DFT results

formula; symmetry; theory; remark; highest-frequency Γ mode without LO–TO splitting [1/cm]
Sn2Si4C3Ge3; Cm; PET-OMat-S (machine-learned potential); without LO-TO splitting; 692